First-principles data

According to r2SCAN, ordered Hf0.4Ti0.6N (C2/m, monoclinic) (+1.5% uniaxial strain parallel to [001]) has an a-axis lattice constant of 10.24 Å, a b of 3.081 Å, a cell length c of 7.662 Å, a density ρ of 9.013 g/cm³, an average nearest-neighbor distance ⟨dNN⟩ of 2.123 Å and a shortest Hf nearest-neighbour distance of 2.142 Å. At the LDA level, SnSi2O6 (C222, orthorhombic) (+2% uniaxial strain parallel to [010]) shows an a-axis lattice constant of 5.147 Å, a b of 9.619 Å, a cell length c of 5.750 Å, a density ρ of 3.160 g/cm³, an average nearest-neighbor distance ⟨dNN⟩ of 1.636 Å and a shortest O nearest-neighbour distance of 1.597 Å.